Computed values

r²SCAN gives Li$_{3}$MgZrNb$_{3}$W$_{4}$O$_{24}$ [Pmm2] a crystal density of 6.21 g cm⁻³, an E$_{hull}$ (compound itself excluded from the hull) of 20 meV atom⁻¹ and an E$_{coh}$ of 6.33 eV per atom.
HSE06 gives vaterite LuBO3 [C2/c] a calculated E$_{g}$ of 7.42 eV.
HSE06 gives Cs$_{4}$VSe$_{4}$ [P4$_{2}$/nmc] a calculated minimum direct energy gap of 1.95 eV and a calculated E$_{gap}$ with SO coupling of 1.79 eV.
r²SCAN predicts that MgHfTeO6 [P42nm] has a cell volume per atom of 11.6 Å3/atom.